Calculated properties

Li₄Fe₃TeO₁₂ (No. 3) was studied in r²SCAN+U, where its max. atomic-sphere spin moment ms equals 3.28 μB.
Within r2SCAN meta-GGA, V₂Pd₈Au (No. 12) is found to have a max. atomic-sphere spin moment ms of 1.52 μB.
Within r²SCAN+rVV10, CoNbTe₂ (No. 14) is found to have a max. atomic-sphere spin moment ms of 1.23 μB, an average spin splitting within 1 eV below the valence band maximum of 0.048 eV, an avg. spin splitting (CBM to CBM + 1 eV) of 0.048 eV, a largest transport spin polarization of 6 % and an energy of the lowest competing magnetic order relative to the lowest altermagnetic order of -5.6 meV per magnetic atom.
manganese tetrathiomolybdate (MnMoS₄) (No. 35) was studied in r²SCAN+rVV10, where its max. atomic-sphere spin moment ms equals 2.12 μB.
Within r²SCAN+U, strontium molybdenum trioxide (SrMoO₃) (No. 2) is found to have a max. atomic-sphere spin moment ms of 1.03 μB.
Within r²SCAN+rVV10, Rb2NaUS4 (P2/m) is found to have a max. atomic-sphere spin moment ms of 1.18 μB.
CuMgO₂ (No. 141) was studied in r²SCAN+U, where its max. atomic-sphere spin moment ms equals 0.62 μB.
MnTaTe₅ (No. 63) was studied in r²SCAN+rVV10, where its max. atomic-sphere spin moment ms equals 3.57 μB and its energy of the lowest competing magnetic order relative to the lowest altermagnetic order equals -5.9 meV per magnetic atom.
Within r2SCAN meta-GGA, La₂FeNiSi₄ (No. 38) is found to have a max. atomic-sphere spin moment ms of 2.08 μB.
Yb₂CuPo₂O₆(SO₄)₂ (No. 2) was studied in r²SCAN+U, where its max. atomic-sphere spin moment ms equals 0.94 μB.
Mn₂Ni₅Ga (No. 139) was studied in r2SCAN meta-GGA, where its max. atomic-sphere spin moment ms equals 3.55 μB.
Within r²SCAN+U+rVV10, CuAs2F8 (C2/m) is found to have a max. atomic-sphere spin moment ms of 0.76 μB.
TiCoCu (No. 63) was studied in r2SCAN meta-GGA, where its max. atomic-sphere spin moment ms equals 1.02 μB.
Gd₂WO₆ (No. 19) was studied in r2SCAN meta-GGA, where its max. atomic-sphere spin moment ms equals 6.87 μB, its average spin splitting within 1 eV below the valence band maximum equals 0.007 eV, its avg. spin splitting (CBM to CBM + 1 eV) equals 0.005 eV and its energy of the lowest competing magnetic order relative to the lowest altermagnetic order equals 0.1 meV per magnetic atom.
Within r²SCAN+U+rVV10, Rb₂NaCrCl₆ (No. 225) is found to have a max. atomic-sphere spin moment ms of 2.72 μB.
Ag₆CuF₁₂ (No. 2) was studied in r²SCAN+U, where its max. atomic-sphere spin moment ms equals 0.82 μB.
CrFe (No. 129) was studied in r2SCAN meta-GGA, where its max. atomic-sphere spin moment ms equals 2.72 μB.
Within r²SCAN+rVV10, CoFeS2 (Aem2) is found to have a max. atomic-sphere spin moment ms of 3.08 μB.
C₂₂H₁₂MnO₈ (No. 2) was studied in r²SCAN+rVV10, where its max. atomic-sphere spin moment ms equals 4.21 μB.
Cs₂Li₂PaSe₄ (No. 12) was studied in r²SCAN+rVV10, where its max. atomic-sphere spin moment ms equals 0.98 μB.
CuPtWO₆ (No. 7) was studied in r²SCAN+U, where its max. atomic-sphere spin moment ms equals 0.72 μB and its energy of the lowest competing magnetic order relative to the lowest altermagnetic order equals -4.4 meV per magnetic atom.
La₂Mn₁₂P₇ (No. 174) was studied in r2SCAN meta-GGA, where its max. atomic-sphere spin moment ms equals 3.84 μB.
Within r²SCAN+rVV10, Sr₂CoIr (No. 160) is found to have a max. atomic-sphere spin moment ms of 1.59 μB.
CdFe₂I₂Br₆ (No. 147) was studied in r²SCAN+U+rVV10, where its max. atomic-sphere spin moment ms equals 3.83 μB.